At the r2SCAN+rVV10 level, 3-atom Ni nucleus on a Cu(111) substrate (lowest flat-lying form) shows a shortest Ni-Ni distance in the cluster of 2.31 Å, a minimum distance to surface Cu atoms of 2.38 Å, a Q_Bader of the cluster of 0.11 e, a sum of the Hirshfeld spin moments of the cluster atoms of 2.7 μB and an adhesion energy from a single-point free-cluster reference at the supported geometry (positive if bound) of 6.57 eV.
At the PBE0-D3(BJ) level, the gas-phase reaction GeH3(nPr) → GeH2 + C3H8 (remark: the same calculation in ωB97M-V missed its lab check) shows a one-step activation enthalpy at 298 K of 236.9 kJ mol⁻¹ and a ΔS^‡ for one step at 298 K, 1 bar of 10 J/(mol K).